Calculations on an O atom (bonded to 1 In and 2 Ga; 3.49 Å from the defect) at an O vacancy holding one H (charge -1; as H on metal; the missing O was bonded to 1 In and 2 Zn; nearest metals Zn at 1.9 Å, In at 2.2 Å, Zn at 2.4 Å, Ga at 3.0 Å and Zn at 3.5 Å) in amorphous form of InGaZnO4 with LAK on r2SCAN geometries (remark: such values missed their lab check; a learned potential made the glass; metals trap two of the electrons, and in HSE06 such forms are almost never as stable as charge +1) yield a C_Q(¹⁷O) of 3.39 MHz.
With DFT (r2SCAN), we obtain for the Rh (fcc)/MoSi2 (C11b) interface in the (111)/(110) orientation (ordered bottom → top, 3:1 lateral supercell, strained ≤1.6%, close-packed directions in parallel) (remark: an idealized interface) an interlayer distance, lower Rh to upper MoSi2 of 2.13 angstrom, a shortest Rh–Si bond across the interface of lower Rh and upper MoSi2 of 2.34 angstrom and a shortest Rh–Mo bond across the interface of lower Rh and upper MoSi2 of 2.65 angstrom.